Computed values

## the reaction Ti(cyclo[CCHCHCHCHCH])* → Ti* + cyclo[CCHCHCHCHCH]* on N/Ti-terminated TiN(100)
harmonic transition-state theory on optB88-vdW//rev-vdW-DF2 results
remark: the same calculation in rev-vdW-DF2 missed its lab check on barriers; no saddle was found on the path
log10 of the forward rate constant in s⁻¹ (200 °C): -4.3
log10 of the forward rate constant in s⁻¹ (300 °C): -1.1
log10 of the forward rate constant in s⁻¹ (400 °C): 1.2